crystal, symmetry, case, theory, result
GeMg4O8Si, "F-43m, cubic", -, SevenNet-0+D3(BJ) (machine-learned potential), average volume per atom 9.8 A^3/atom
NiCl2, P63mc, "Se substituting for Cl (site 2 of 2), 1 in 16", LDA, total magnetization of the cell 15 μ_B; largest atomic spin magnetic moment 1.380 μ_B